Simulation summary

Calculations on Sc2Te2Se [Cc] (+4.5% shear strain between [010] and [001]) with DFT (PBEsol) yield a softest optical mode frequency at q = 0 (negative if unstable) of 53.62 cm-1.